Simulation summary

When tetragonal Lu1 Rb1 Te2 [I4/mcm, #140] is calculated with PBEsol, the heat of formation is -1.1 eV atom⁻¹. When orthorhombic Al1 Ga3 P3 Sb1 [Pmm2, #25] is calculated with r²SCAN, the ρ is 4.206 g/cc, the ⟨dNN⟩ is 2.414 Å, the a is 3.981 Å, the unit-cell edge length b is 3.983 Å, the unit cell dimension c is 11.23 Å and the mean distance between the phosphorus site and the 4 closest atoms is 2.391 Å. When hexagonal Li1 Na1 S2 [P6_3/mmc, #194] (-0.8% strain applied along the [1-100] axis) is calculated with PBE0@PBE, the theoretical Eg (direct) is 2.670 eV. We ran r²SCAN on SnPbHf2O6 [Amm2] (+1% biaxial strain in the (010) plane) and found that its electron effective mass m* is 0.36 m₀.